Calculations on manganese diboride (MnB2) in P6_3/mmc (in the unit cell of WB2) with r2SCAN meta-GGA yield a total magnetic moment per atom of 0.93 μB per atom. Experimentally, unstrained MnB2 (AlB2 type, P6/mmm) has a saturation moment per atom of 0.0633 μB. With DFT (PBEsol), we obtain for CrWPt8Pd2 in Fmmm a total magnetic moment per atom of 0.12 μB per atom. With SCAN, we obtain for stannite Cu2MnGeSe4 a total magnetic moment per atom of 0.62 μB per atom. With r2SCAN+rVV10, we obtain for Mg2Mn2SeTe3 in P-4m2 (in the unit cell of Mg2Zn2SeTe3) a total magnetic moment per atom of 1.25 μB per atom. Calculations on Co6ZnGaGe4 in P6/mmm with AM05 yield a total magnetic moment per atom of 0.06 μB per atom. Calculations on GdSiO in C2/m (+1% strain applied along the [11-20] axis) with HSE06 hybrid DFT yield a total magnetic moment per atom of 0.00 μB per atom. With HSE06 hybrid DFT, we obtain for MnZnSn in P4/nmm (remark: not the ground state) a total magnetic moment per atom of 1.30 μB per atom. With DFT-LDA, we obtain for V3Mo3Ni2 in R32 a total magnetic moment per atom of 0.00 μB per atom. Calculations on iron monoaluminide (FeAl) in Imma with MS-PBEl (remark: doubtful: it relaxed to a cell whose proportions differ from the given one's by over 8%) yield a total magnetic moment per atom of 0.97 μB per atom. Calculations on Ba2RuZnO6 in Fm-3m (+1% strain applied along the [111] axis) with HSE06 hybrid DFT (remark: not the ground state) yield a total magnetic moment per atom of 0.20 μB per atom. Calculations on Ge2MnSe4 in R-3m (under 3 GPa pressure) with SOGGA yield a total magnetic moment per atom of 0.47 μB per atom. With HISS, we obtain for ordered MnIn0.5Ga0.5 in P4/mmm (in the unit cell of Ti2InGa) a total magnetic moment per atom of 2.11 μB per atom. With DFT (PBEsol), we obtain for Mn2Ge in P6_3/mmc (+4.5% shear deformation between [0001] and [11-20]) a total magnetic moment per atom of 1.34 μB per atom. Calculations on potassium chromite (KCrO2) in Cmcm with DFT (PBEsol) yield a total magnetic moment per atom of 0.00 μB per atom. Calculations on D03 triiron aluminide (under biaxial strain of +3.6% in the (111) plane) with HSE06 hybrid DFT yield a total magnetic moment per atom of 2.08 μB per atom. Measurements on unstrained Fe3Al (Fm-3m) find a saturation moment per atom of 1.3 μB. With PBEsol+SOC, we obtain for ZrTiCo6Al4 in I4/mmm a total magnetic moment per atom of 0.17 μB per atom. With PBEsol+SOC, we obtain for Cr2AlGaS6 in Cm a total magnetic moment per atom of 0.60 μB per atom. Calculations on L12 TiCo3 (under biaxial strain of +1.5% in the (001) plane) with r2SCAN meta-GGA (remark: doubtful) yield a total magnetic moment per atom of 0.70 μB per atom. With HSE06 hybrid DFT, we obtain for YTiAu2Ge2 in P3m1 (remark: doubtful: the k-mesh, or the interpolation on it, may be too coarse) a total magnetic moment per atom of 0.18 μB per atom. Calculations on FeIr3Rh in Cm with r2SCAN meta-GGA (remark: not the ground state) yield a total magnetic moment per atom of 0.75 μB per atom. With AM05, we obtain for VSnO4 in Cmmm a total magnetic moment per atom of 0.17 μB per atom. With r2SCAN meta-GGA, we obtain for Gd2In in P6_3/mmc a total magnetic moment per atom of 5.11 μB per atom. With r2SCAN meta-GGA, we obtain for MnPtF6 in R-3 (+3% strain applied along the [11-20] axis) a total magnetic moment per atom of 0.00 μB per atom. Calculations on hcp nickel with LDA (VWN) yield a total magnetic moment per atom of 0.62 μB per atom. When Ni (fcc, Fm-3m) is measured, the saturation moment per atom is 0.6 μB. With r2SCAN+SOC, we obtain for VNi2 in Cmcm a total magnetic moment per atom of 0.20 μB per atom. Calculations on MnPtNi4 in Cmmm (-1.5% uniaxial strain along [100]) with DFT (PBEsol) yield a total magnetic moment per atom of 1.00 μB per atom. Calculations on NiPtCu2 in C2/m with HSE06 hybrid DFT yield a total magnetic moment per atom of 0.28 μB per atom. With r2SCAN meta-GGA, we obtain for V4FeCo5Al2 in I4/mmm a total magnetic moment per atom of 0.60 μB per atom. Calculations on CuSnO2 in P6_3/mmc with r2SCAN meta-GGA yield a total magnetic moment per atom of 0.32 μB per atom. Calculations on Ni7Al in I4/mmm with r2SCAN meta-GGA yield a total magnetic moment per atom of 0.47 μB per atom. With v2-sregTM, we obtain for FeIr5 in Cmmm (-1.2% strain applied along the [100] axis) a total magnetic moment per atom of 0.00 μB per atom. Calculations on CrRu2In in R-3m with WC (remark: not the ground state) yield a total magnetic moment per atom of 0.00 μB per atom.